| compound | system | theory | remark | result |
|---|---|---|---|---|
| an O vacancy in amorphous In-Mg oxide (In:Mg = 5:1) | mean over sites | HSE06 | a learned potential made the glass; not checked against measurements | smallest single-jump barrier for the vacancy to move, charge +2 0.61 eV |
| the aqueous cleavage of the Si-O bond of Si(OSiH3)F2-OSiH3 (a cluster model of SiO2) by HF2⁻ | 4 further explicit waters, etchant at 1 mol/L, associative path | LC-ωPBE-D3(BJ)/SMD//B3LYP-D4 | this method missed its lab check; rough, as its top isn't a saddle | effective activation Gibbs energy at 25 °C (maximum rise above the lowest preceding minimum, reactants included) 31.9 kJ/mol; log10 of the Eyring rate constant per bond (s⁻¹) at 25 °C and 1 M etchant 7.2 |